Calculated properties

[r2SCAN ΔSCF on r2SCAN+rVV10 geometries] β-Si3N4(0001) surface with 6.0 OH and 6.0 NH groups per nm², F atom (bonded to Mo; one of 5 alike) of intact adsorbed MoF6, at a coverage of 0.67/nm² (remark: not checked against measurements; the surface is metastable, as it has a lower form; a bond of the surface opens): F 1s binding-energy shift excluding final-state relaxation, relative to F bound to Mo in gaseous MoF6 = -1.70 eV